Calculated properties

HfZr₃Se₈ in R3̄m, #166, ultrathin sheet, number of layers: 1
functional: HISS+SOC
electron affinity χ: 5.01 eV

Zr₂Ni₂Li in P4/mbm, #127
functional: GGA-PBEsol
mean atomic volume: 16.3 Å³/atom

LaNiO3 in Imma
functional: HISS
largest local spin magnetic moment μ_spin: 1.281 μ_B

In5N4P in Cm, O substituting for N (site 4 of 4), 1 in 12
functional: r2SCAN+SOC
average DOS within approximately ±0.4 eV of the Fermi level: 0.092 states/eV per atom

Hf₂PSe₂ in R3̄m, #166
functional: OFR2
remark: doubtful: it includes the strain energy of another functional's geometry
formation energy from the elements: -1.41 eV atom⁻¹

La₂CoSi in R3m, #160, (112̄0) face, film thickness 10.1 Å
functional: r²SCAN
γ_surf: 0.97 J/m²

Mg₂AgGeTe₄ in I4̄2m, #121, Ga replacing Ge, site fraction 1/5
functional: LDA
remark: doubtful: it includes the strain energy of another functional's geometry
substitutional energy: -1.30 eV

scheelite-type SrMoO4 in I41/a, Rh substituting for Sr, 1 in 4
functional: r²SCAN
substitutional energy: 8.56 eV

PbBi₃Fe₃TiO₁₂ in P1, #1, neutral vacant O site (site 11 of 12), 40-atom simulation cell
functional: HSE
remark: not the ground state
computed largest eigenvalue gap in the neighborhood of the Fermi level: 1.894 eV
computed HOMO-LUMO gap: 1.894 eV
net spin magnetization integrated over the cell: 28 μ_B
largest local spin magnetic moment μ_spin: 4.002 μ_B

TiMnO₄ in P2₁/c, #14, neutral vacant O site (next to 1 Mn and 2 Ti), pure-element reservoirs, 36-atom supercell
functional: GGA-PBEsol
energy of formation: 3.55 eV

Ca₃Ni₇Si₂ in R3̄m, #166
functional: r²SCAN
c33: 209.3 GPa
c44: 53.43 GPa
νH: 0.296
longitudinal wave speed cL in a polycrystal: 5.633 km s⁻¹
polycrystalline transverse sound velocity: 3.033 km s⁻¹
Debye temperature derived from elastic moduli: 412.6 K

Ga₈Se₅S₃ in P3m1, #156, neutral vacant Se site (site 2 of 5), 48-atom simulation cell
functional: HSE06+D3(BJ)
computed largest eigenvalue gap in the neighborhood of the Fermi level: 1.119 eV
computed HOMO-LUMO gap: 1.119 eV